Simulation summary

Zr6AgC4 (No. 63) was studied in r²SCAN, where its nearest neighbours (Zr–C) equals 2.26 Å and its nearest neighbours (Zr–Ag) equals 2.75 Å.
YAg2Cl5 (No. 15) was studied in r2SCAN+rVV10, where its nearest neighbours (Ag–Cl) equals 2.59 Å and its nearest neighbours (Y–Cl) equals 2.61 Å.
Tl2PbTe2 (No. 166) was studied in r2SCAN shifted to the HSE06 gap + SOC, where its refractive index at 589 nm (across c) equals 5.78 and its refractive index at 589 nm (along c) equals 5.26.
NbV2Ge6 (C222) was studied in r²SCAN, where its formation energy equals -0.18 eV per atom.
HfNi5Ge (No. 123) was studied in r²SCAN, where its elastic constant (C11) equals 253 GPa, its elastic constant (C12) equals 152 GPa, its elastic constant (C13) equals 144 GPa, its elastic constant (C33) equals 253 GPa, its elastic constant (C44) equals 82.5 GPa and its elastic constant (C66) equals 85.5 GPa.
Within r2SCAN+rVV10, the 155Gd Mössbauer spectrum of GdBi3O4Br4 (P4mm) is found to have an isomer shift against a source in SmPd3 (Gd) of 0.51 mm/s, a quadrupole coupling (Gd) of 6.16 mm/s, a field gradient Vzz (Gd) of 14.0 ×10²¹ V/m² and a field gradient's asymmetry (Gd) of 0.00.
Sr2YMnS5 (No. 36) was studied in r²SCAN, where its energy above hull equals 60 meV/atom, its cohesive energy equals 4.83 eV/atom and its density equals 3.70 g/cm³.
MnGaAlSe4 (No. 82) was studied in r2SCAN+rVV10, where its shear modulus equals 21.5 GPa, its Young's modulus equals 55.0 GPa, its Poisson ratio equals 0.28, its density equals 4.49 g/cm³, its hydrostatic bulk modulus equals 41.0 GPa and its universal anisotropy index equals 1.1.